Computed values

At the LAK on r²SCAN geometries level, an H atom (of a hydroxyl; nearest O at 0.989 and 1.83 Å; its O has In at 2.20 Å (which has 6 O), In at 2.20 Å (7 O), In at 2.48 Å (6 O)) at interstitial H (charge +1; as a hydroxyl; nearest metals In at 2.5 Å, In at 2.6 Å, Ga at 2.6 Å, In at 3.0 Å and In at 3.3 Å) in amorphous indium gallium oxide with an atomic In:Ga ratio of 2:1 (remark: such values missed their lab check, which had only other elements; a learned potential made the glass) shows a nuclear quadrupole coupling constant C_Q of ²H of 0.226 MHz and a ηQ of 0.03.